Computed values

Crystal	Symmetry	Case	Functional	Workfunction [eV]
(101) intermetallic Sc$_2$Cu$_2$Bi surface	P4/mbm	5.0 Å thick	PBEsol	3.42
Y$_6$AuSe$_5$ (yttrium gold selenide)	C2/m	(010) facet, 18.2 Å thick	SOGGA	2.85